Calculated properties

crystal  system  method  remark  common logarithm of the net per-site reaction rate in s⁻¹ at 150 °C, competition from other reactions ignored  common logarithm of the net per-site reaction rate in s⁻¹ at 250 °C, competition from other reactions ignored  common logarithm of the net per-site reaction rate in s⁻¹ at 350 °C, competition from other reactions ignored  common logarithm of the net per-site reaction rate in s⁻¹ at 450 °C, competition from other reactions ignored
TiN (100), bare  reaction Co(CO)3(NO) → Co(CO)2(NO)* + CO*, A = 1.16 nm², P = 10 Pa  transition-state theory on rev-vdW-DF2//r2SCAN+rVV10  this method missed its lab check on sticking probabilities; a structure isn't fully relaxed; from a constrained structure, not a true saddle; its electronic state is in doubt; the adsorbed molecule has a nearly broken bond; the product can fall back, so it assumes a further step that takes 1 s; with estimated vibrations  0.2  0.3  -0.4  -2.4